Simulation summary

Formula, System, Method, Remark, Activation barrier from the separately adsorbed reactants [eV]
TiBr2* + H* → TiBr* + HBr* on Si-terminated C54-TiSi2(111), -, r2SCAN+rVV10//rev-vdW-DF2, the same calculation in rev-vdW-DF2 missed its lab check, 1.49
CHCHCCH* + O* -> CHCHCC* + OH* on Ru (10-15), -, optB88-vdW//rev-vdW-DF2, the same calculation in rev-vdW-DF2 missed its lab check, 1.32
NCHO* + O* -> NCO* + OH* on Cu (111), -, rev-vdW-DF2, this method missed its lab check, 1.16
reaction Ir(C2H4)2(Cp)* + O* → Ir(C2H4)2* + cyclo[CH(O)CHCHCHCH]* on Ir(111), -, optB88-vdW//rev-vdW-DF2, "the same calculation in rev-vdW-DF2 missed its lab check; only an estimate, as no saddle converged", 0.37
the reaction Ti(CH3CH(CH3)O)2* + H* → Ti(CH3CH(CH3)O)* + CH3CH(CH3)OH* on Al-terminated γ-TiAl(110), -, RPBE//rev-vdW-DF2, "may include the slab's own magnetism; the saddle is only one stage's, and another may be higher; DFT didn't follow the whole path", 2.03
the reaction CH2CHCHCH2O* + O* → CH2CHCHCHO* + OH* on Rh(211), -, optB88-vdW//rev-vdW-DF2, the same calculation in rev-vdW-DF2 missed its lab check, 1.31
step MoCl2* + H* → MoCl* + HCl* on Mo5Si3(110) with Si termination, -, rev-vdW-DF2, "this method missed its lab check; only an estimate, as no saddle converged", 2.20
*TaCl5 + *AlI3 → *AlClI3 + *TaCl4 on Al-terminated Al3Ta(110), -, rev-vdW-DF2, "this method missed its lab check; the path may rise further; a much lower path may exist; only an estimate, as no saddle converged; further bonds break past the saddle", 1.45
CH3CC* + O* -> CH2CC* + OH* on Mo (110), -, rev-vdW-DF2, this method missed its lab check, 1.72
the reaction MoCl5* + Si* → MoCl4* + SiCl* on Si-terminated hexagonal MoSi2(10-11), -, rev-vdW-DF2, this method missed its lab check; the surface itself rearranges, 1.13
the reaction Al(CH3CH(CH2)CH3)* + H* → Al* + CH3CH(CH3)CH3* on Al-terminated θ-CuAl2(001), -, RPBE//rev-vdW-DF2, a lower minimum lies just before the saddle, 1.34
Langmuir–Hinshelwood step WOCl4* + BH2* → WOCl3* + BH2Cl* on W(110), -, rev-vdW-DF2, "this method missed its lab check; only an estimate, as no saddle converged; further bonds break past the saddle", 0.50
conversion of RhCl(PF3)2* + Al* to Rh(PF3)2* + AlCl* over RhAl(110) with a mixed Al–Rh termination, -, optB88-vdW//rev-vdW-DF2, the same calculation in rev-vdW-DF2 missed its lab check, 0.15
step H2O* + I* → HI* + OH* on Mo3Si(110) with Si termination, -, r2SCAN+rVV10//rev-vdW-DF2, the same calculation in rev-vdW-DF2 missed its lab check, 0.86
reaction Ni(EtCp)* + H* → Ni* + EtCpH* on Ni/Si-terminated NiSi(111), EtCpH: 1-ethylcyclopentadiene, rev-vdW-DF2, "this method missed its lab check; the saddle is only one stage's, and another may be higher; DFT didn't follow the whole path", 2.00
reaction Co(tmeda)Cl2* + H* → Co(tmeda)Cl* + HCl* on Al/Co-terminated CoAl(110), tmeda: tetramethylethylenediamine, r2SCAN+rVV10//rev-vdW-DF2, "the same calculation in rev-vdW-DF2 missed its lab check; the energy of spin polarization is rev-vdW-DF2's; may be too high, as its change with spin is borrowed; only an estimate, as no saddle converged; the slab's lower magnetic state isn't used", 1.29